DFT results

crystal & space group & case & method & lowest ω_opt(Γ) (< 0 if imaginary) [cm-1] \\
\hline
ZrSHCl & No. 160 & -1.2% uniaxial strain parallel to [1-100] & r2SCAN+D3(BJ) & 186.1 \\
HfSeTe & No. 156 & - & rVV10 & 80.27 \\
In3Ga2P3Sb2 & No. 160 & +3% [1-100] uniaxial strain, lateral dimensions fixed & PET-OMat-S+D3(BJ) (machine-learned potential) & 23.95 \\
YNiGe2 & No. 166 & - & HSE12 & 143.7 \\